Simulation summary

[DFT-PBEsol] ZrTi3 in P63/mmc, (0001) surface, 9.4 Å film: mean nearest-neighbour (NN) spacing = 2.775 Å, vertical distance between the film's topmost and bottommost nuclei = 6.929 Å, shortest interatomic contact = 2.751 Å
[DFT-PBE] InScO3 in R3c, no. 161, (11-20) face, 5.5 Å film: electron affinity (EA) = 4.5 eV
[PET-OMat-S (machine-learned potential)] Ni in Fm-3m, (111) surface, 10.0 Å film: surface energy = 2.0 J m-2 [measured: Ni (Fm-3m): mean surface energy = 2.385 J/m² (high temperature, printed temperature unit doubtful)]
[DFT (r2SCAN)] antimony triselenide, neutral Sb on the Se site (3-fold site) in a sheet, 35-atom cell (remark: doubtful): work function φ = 5.3 eV
[PBE+D3] ordered Cs0.5Rb0.5O in Imm2, no. 44, (100) face, 8.4 Å film: ionization potential (IP) = 1.9 eV
[DFT (r2SCAN)] PdSn4 in Ccce, no. 68, (110) face, 11.2 Å film: density of electronic states g(E) within roughly 0.2 eV on either side of the Fermi level = 0.370 states/eV per atom
[revPBE] potassium trisulfide in Cmc2_1, no. 36, (100) face, 3.6 Å film: ionization potential (IP) = 4.6 eV
[DFT-PBE] ordered Cd0.5Zn0.5Cl2 in P2/m, no. 10, free-standing 2D crystal, 2 layers: calculated energy gap = 3.9 eV
[DFT-PBEsol] ordered W0.5Mo0.5N in P6_3/mmc, no. 194, P on the N site, 1 in 16: density of electronic states g(E) within roughly 0.4 eV on either side of the Fermi level = 0.396 states/eV per atom
[rSCAN] SrCaTi2O6 in I-42m, no. 121 (remark: doubtful: it includes the strain energy of another functional's geometry): E_form = -3.5 eV atom⁻¹
[r2SCAN+rVV10] Pb3S2Se in Immm, no. 71, (010) face, 6.0 Å film: ionization potential (IP) = 4.6 eV
[DFT-PBE] InGaAlN3 in P3m1, (11-20) surface, 6.6 Å film: ionization potential (IP) = 5.4 eV
[DFT-PBEsol] Ga2AsBi in R3m, no. 160, (11-20) face, 8.5 Å film: surface energy = 0.4 J m-2
[DFT-PBE] Na2LiSn in P6_3/mmc, no. 194, (10-10) face, 13.0 Å film: work function φ = 3.0 eV
[HSE06@PBE] InAl2P3, (010) thin film, about 12 Å thick ({110} on the underlying cubic axes), with N for the outermost P: electron affinity (EA) = 4.2 eV
[DFT-PBEsol] BSb in F-43m, neutral Cu interstitial, 32-atom cell: greatest distance moved by any host atom = 0.084 Å
[TPSS] β-silicon nitride in P6_3/m, no. 176, neutral N monovacancy (site 2 of 2), 28-atom cell: total magnetization of the cell = 1 Bohr magnetons, maximum site-projected spin moment = 0.109 Bohr magnetons
[DFT-PBE] Mg6SiSnGe in Imm2 (remark: doubtful: it includes the strain energy of another functional's geometry): Mg6SiGe2–Mg6SiSn2 mixing energy (Immm endmembers as reference) = 6.160 meV atom⁻¹
[DFT-PBEsol] ordered Zr0.5Ti0.5Si2 in Amm2, no. 38, Ge on the Si site (site 4 of 4), 1 in 20: substitutional energy = 0.2 eV
[DFT (LDA)] TiTaNbC3 in P3m1, no. 156, (11-20) face, 9.3 Å film: work function φ = 4.2 eV
[DFT-PBEsol] Ta3Nb in Fm-3m, Ti substituting for Ta (next to 4 Nb and 4 Ta), 1 in 24: substitutional energy = 0.2 eV
[WC] 9R Li in R-3m, neutral Li vacancy (site 1 of 2), 48-atom cell: density of electronic states g(E) within roughly 0.4 eV on either side of the Fermi level = 0.470 states/eV per atom
[PBE+D3] Mg3Zn3Se5O in R3, no. 146, neutral Zn monovacancy (site 1 of 3), 24-atom cell (remark: doubtful: the moment doesn't fit the electron count, so bands are partly filled on this k-mesh): total magnetization of the cell = 1.483 Bohr magnetons, maximum site-projected spin moment = 0.439 Bohr magnetons
[DFT (r2SCAN)] ordered Zn0.5Cd0.5Te in P-4m2, no. 115: volume per atom = 32 Å³/atom
[DFT-PBE] ordered Mg0.25Zn0.75Te in P-43m, no. 215, Ga on the Zn site, 16.7% Ga: cell parameter a = 6.319 Å, ⟨d_NN⟩ (dopant site, 4-fold coordination) = 2.803 Å, volume change per atom = 2.593 %
[PBE+rVV10L] RuS2 in Pnnm: calculated energy gap = 0.8 eV [measured: RuS2 (laurite, Pa-3): band gap = 1.4 eV (approximate value)]
[DFT (r2SCAN)] Ru2CoNiAl4 in R-3m, no. 166, Mo on the Ru site, 1 in 8: density of electronic states g(E) within roughly 0.4 eV on either side of the Fermi level = 0.338 states/eV per atom
[DFT-PBE] Pt2CdSn in P-6m2, no. 187, neutral interstitial Sn, 32-atom cell: greatest distance moved by any host atom = 2.404 Å
[PBE0@PBE] PbZnS2 in Cm, no. 8, (010) face, 3.8 Å film (remark: doubtful: the cells may differ in a second way, such as a distortion that only some of them made, so their differences needn't come from the stated change): calculated minimum direct band gap = 4.241 eV
[PW91] TiO2, (001) film, about 9 Å thick: ionization potential (IP) = 6.7 eV
[DFT (r2SCAN)] L10 MnGa in P4/mmm, no. 123: calculated energy gap = 0.0 eV
[optB88-vdW] In3GaPSbAs2 in Pm, no. 6: volume per atom = 29 Å³/atom